DFT results

Compound & Space group & Theory & Formation energy [eV/atom] \\
\hline
calcium metatantalate & P4/mmm, no. 123 & revTPSS & -2.93 \\